HSE run on AgLi4SbS4 (No. 11) finished: calculated band gap = 0.70 eV
HSE run on NbCaF7 (No. 74) finished: calculated band gap = 6.10 eV
r²SCAN run on Mg3Au (P213) finished: calculated band gap = 0.00 eV
r²SCAN run on IrRu4Mg2Si3 (No. 160) finished: calculated band gap = 0.00 eV
r²SCAN run on IrGaO4 (No. 109) finished: calculated band gap = 0.00 eV
HSE run on NaHSe (P3112) finished: calculated band gap = 3.32 eV
HSE run on InNa2Sb (No. 225) finished: calculated band gap = 0.21 eV
HSE run on Ba2RbBr5 (No. 140) finished: calculated band gap = 5.25 eV